DFT results

amorphous Al2O3 with 7.2 OH per nm², reaction [C6H5N]H* + AlMe3 → [C6H5N]AlMe2* + CH4 (AlMe3 = trimethylaluminium) at a full inhibitor layer of aniline (bound by aniline + OH* → C6H6N* + H2O; 4.5 per nm²), 1.11 nm² cell, gas at 10 Pa / transition-state theory on ωB97M-V//r²SCAN+rVV10 (remark: not checked against measurements; one patch of a glass that a learned potential made; the slab has a lower form; with estimated vibrations) / base-10 logarithm of the unimolecular rate constant from the adsorbed state in s⁻¹ at 250 °C -6.0
amorphous HfO2 with 6.7 OH/nm², reaction O-H* + Hf(OtBu)4 → O-Hf(OtBu)3* + tBuOH (Hf(OtBu)4 = tetrakis(tert-butoxo)hafnium) at a full inhibitor layer of trimethoxy(propyl)silane (bound by Si(nPr)(OMe)3 + H* → SiC5H13O2* + CH4O; 2.5 per nm²), 1.19 nm² cell, gas at 10 Pa / transition-state theory on optB88-vdW//r²SCAN+rVV10 (remark: not checked against measurements; crowded by its periodic images; from a constrained structure, not a true saddle; one patch of a glass that a learned potential made; with estimated vibrations) / base-10 logarithm of the unimolecular rate constant from the adsorbed state in s⁻¹ at 250 °C -34.7